[G0W0@ωB97X-D3(BJ)//ωB97X-D3(BJ)] gaseous GeF4, name: germanium tetrafluoride (remark: not checked against measurements): binding energy of occupied level 4 (counted from the highest, with levels of like energy grouped) = 21.4 eV, binding energy of occupied level 5 (counted from the highest, with levels of like energy grouped) = 37.9 eV, binding energy of occupied level 6 (counted from the highest, with levels of like energy grouped) = 38.8 eV